DFT results

With ωB97M-V//r²SCAN+rVV10, we obtain for the reaction Ru(dmbd)(CO)2* + H2 → Ru(dmbd)(CO)(H2)* + CO on amorphous HfO2 with 6.7 OH per nm², carrying the product of Ru(dmbd)(CO)3 → Ru(dmbd)(CO)2* + CO (1.19 nm² cell) (remark: not checked against measurements; one patch of a glass that a learned potential made; the ligand could probably leave far faster unaided; the precursor's own reaction is doubtful) an ETS − EIS, with the adsorbed state as initial state (IS) of 1.62 eV and an apparent barrier (transition state vs. separated reactants) of 1.49 eV. Calculations on the reaction Mo(PhEt)(PhEt·H)* + H2 → MoH(PhEt)* + PhEt·H2 on Mo(PhEt)2-exposed amorphous TiO2 (4.1 OH·nm⁻²) carrying O-Mo(PhEt)(PhEt·H)* from reaction with O-H* (1.46 nm² of surface per supercell) with r²SCAN+rVV10 (remark: not checked against measurements; a lower path may exist; one patch of a glass that a learned potential made; other bonds change too; the precursor's own reaction is doubtful) yield an ETS − EIS, with the adsorbed state as initial state (IS) of 0.78 eV and an apparent barrier (transition state vs. separated reactants) of 0.69 eV. With RPBE//r²SCAN+rVV10, we obtain for the reaction Hf(NMe2)4 → HfC8H24N4(H)* (in which its N bonds to the surface's H, with what it took from the surface in brackets; Hf(NMe2)4 = tetrakis(dimethylamido)hafnium) on Ru(0001), with a full layer of H in fcc hollows (1.01 nm² cell) (remark: r2SCAN+rVV10 missed its lab check on barriers) an ETS − EIS, with the adsorbed state as initial state (IS) of 0.09 eV and an apparent barrier (transition state vs. separated reactants) of 1.39 eV. With HSE06-D3(BJ)//r²SCAN+rVV10, we obtain for the reaction Si-H* + MoO2Cl2 → Si-Cl* + MoHO2Cl on Si0.5Ge0.5(100)-(2×1) with the dangling bond of each dimer atom saturated by one H (1.22 nm² of surface per supercell) (remark: r2SCAN+rVV10 missed its lab check on barriers; one random arrangement of the alloy) an ETS − EIS, with the adsorbed state as initial state (IS) of 0.91 eV and an apparent barrier (transition state vs. separated reactants) of 0.24 eV. Calculations on the reaction O-H* + Hf(MeCp)2Me2 → O-Hf(MeCp)2Me* + CH4 (Hf(MeCp)2Me2 = dimethylbis(methylcyclopentadienyl)hafnium) on TiN(111) capped by 1 ML O in the next-layer N positions, with one in three O bearing H (1.62 nm² of surface per supercell) with RPBE//r²SCAN+rVV10 (remark: r2SCAN+rVV10 missed its lab check on barriers; a higher saddle may lie on the way) yield an ETS − EIS, with the adsorbed state as initial state (IS) of 0.87 eV and an apparent barrier (transition state vs. separated reactants) of 1.09 eV. With optB88-vdW//r²SCAN+rVV10, we obtain for the reaction MoOF3* + H2 → MoHF3(OH)* on amorphous Al2O3 with 7.2 OH per nm², carrying the product of O-H* + MoOF4 → O-MoOF3* + HF (1.11 nm² of surface per supercell) (remark: not checked against measurements; a lower path may exist; one patch of a glass that a learned potential made; the slab has a lower form) an ETS − EIS, with the adsorbed state as initial state (IS) of 2.18 eV and an apparent barrier (transition state vs. separated reactants) of 2.08 eV. Calculations on the reaction C5H13O3Si* + H2O → C5H14O3Si + OH* at a full inhibitor layer of trimethoxy(propyl)silane (bound by Si(nPr)(OMe)3 + H* → SiC5H13O2* + CH4O; 2.0 per nm²) on native oxide of tungsten, modeled as amorphous WO3 with 4.1 OH per nm² (1.46 nm² of surface per supercell) with ωB97M-V//r²SCAN+rVV10 (remark: r2SCAN+rVV10 missed its lab check on layers' densities and losses; a higher saddle may lie on the way; one patch of a glass that a learned potential made) yield an ETS − EIS, with the adsorbed state as initial state (IS) of 1.60 eV and an apparent barrier (transition state vs. separated reactants) of 1.28 eV. Calculations on the reaction Mo(CO)2(NO)* + H2 → Mo(CO)(NO)(H2)* + CO on amorphous SiO2 with 4.1 OH per nm², carrying the product of O-H* + Mo(MeCp)(CO)2(NO) → O-Mo(CO)2(NO)* + MeCpH (1.45 nm² cell) with rev-vdW-DF2//r²SCAN+rVV10 (remark: not checked against measurements; one patch of a glass that a learned potential made; the saddle may be that of another motion; the slab has a lower form) yield an ETS − EIS, with the adsorbed state as initial state (IS) of 1.67 eV and an apparent barrier (transition state vs. separated reactants) of 1.42 eV. With optB88-vdW//r²SCAN+rVV10, we obtain for the reaction Mo(C6H6)2 → Mo(C6H6)* + C6H6 on Mo native oxide, modeled as a-MoO3 with 4.1 OH/nm² (1.46 nm² of surface per supercell) (remark: r2SCAN+rVV10 missed its lab check on barriers; a higher saddle may lie on the way; a lower path may exist; from a constrained structure, not a true saddle; its electronic state is in doubt; one patch of a glass that a learned potential made; other bonds change too; the path was followed in a higher electronic state) an ETS − EIS, with the adsorbed state as initial state (IS) of 1.09 eV. With ωB97M-V//r²SCAN+rVV10, we obtain for the reaction Si-H* + Ru(dmbd)(CO)3 → Si-Ru(CO)3(dmbd·H)* (Ru(dmbd)(CO)3 = tricarbonyl(2,3-dimethylbutadiene)ruthenium) on β-phase Si3N4 (0001) facet with areal densities [Si-H] = 6.0 nm⁻² and [NH] = 6.0 nm⁻² (1.50 nm² of surface per supercell) (remark: r2SCAN+rVV10 missed its lab check on barriers) an ETS − EIS, with the adsorbed state as initial state (IS) of 2.02 eV and an apparent barrier (transition state vs. separated reactants) of 1.31 eV. Calculations on the reaction C6H5* + H2O → C6H6 + OH* at a full inhibitor layer of C6H6 (bound by C6H6 → C6H5* + ½ H2; 2.7 per nm²) on bare W(110) slab (1.48 nm² of surface per supercell) with optB88-vdW//r²SCAN+rVV10 (remark: r2SCAN+rVV10 missed its lab check on layers' densities and losses; includes a rearrangement of the surface) yield an ETS − EIS, with the adsorbed state as initial state (IS) of 0.11 eV. Calculations on the reaction Ru(dmbd)(CO)3 → Ru(dmbd)(CO)2* + CO* (Ru(dmbd)(CO)3 = tricarbonyl(2,3-dimethylbutadiene)ruthenium) on clean (010) surface of orthorhombic NiSi (Pnma, b < a and b < c) (1.13 nm² of surface per supercell) with r²SCAN+rVV10 (remark: this method missed its lab check on barriers; a lower, reacted state exists; includes a rearrangement of the surface; the slab has a lower form) yield an ETS − EIS, with the adsorbed state as initial state (IS) of 0.50 eV. With r²SCAN+rVV10, we obtain for the reaction N-H* + Hf(OtBu)4 → N-Hf(OtBu)3* + tBuOH (Hf(OtBu)4 = tetrakis(tert-butoxo)hafnium) on amorphous Si2N2O with 1.7 NH2, 3.4 OH and 3.4 NH per nm² (1.18 nm² cell) (remark: this method missed its lab check on barriers; a lower, reacted state exists; crowded by its periodic images; its edge-sharing tetrahedra may be unusually reactive; one patch of a glass that a learned potential made; the slab has a lower form) an ETS − EIS, with the adsorbed state as initial state (IS) of 0.67 eV. With optB88-vdW//r²SCAN+rVV10, we obtain for the reaction GeCl4 → GeCl3* + Cl* (opening one of the surface's Si-Si bonds) on Si(110) slab with one H adsorbed on each Si atom of the top layer (1.25 nm² of surface per supercell) (remark: r2SCAN+rVV10 missed its lab check on barriers; a lower path may exist; a structure isn't fully relaxed) an ETS − EIS, with the adsorbed state as initial state (IS) of 2.68 eV and an apparent barrier (transition state vs. separated reactants) of 2.24 eV. With RPBE//r²SCAN+rVV10, we obtain for the reaction C3H8N* + H2 → NMe3 + H* at a full inhibitor layer of trimethylamine (bound by NMe3 → C3H8N* + ½ H2; 3.3 per nm²) on bare Mo(110) (1.54 nm² cell) (remark: r2SCAN+rVV10 missed its lab check on layers' densities and losses; the saddle may be that of another motion) an ETS − EIS, with the adsorbed state as initial state (IS) of 0.45 eV, an apparent barrier (transition state vs. separated reactants) of 0.47 eV and a highest barrier measured from an on-path minimum of 1.56 eV. Calculations on the reaction Ru(acac)2(CO)2 → Ru(acac)(CO)2* + acac* (Ru(acac)2(CO)2 = bis(acetylacetonato)dicarbonylruthenium) on hydroxylated m-ZrO2(-111) slab carrying 4.5 bridging OH per nm² (1.33 nm² of surface per supercell) with ωB97M-V//r²SCAN+rVV10 (remark: r2SCAN+rVV10 missed its lab check on barriers; a higher saddle may lie on the way; crowded by its periodic images; includes a rearrangement of the surface; the adsorbed molecule has a nearly broken bond) yield an ETS − EIS, with the adsorbed state as initial state (IS) of 1.36 eV.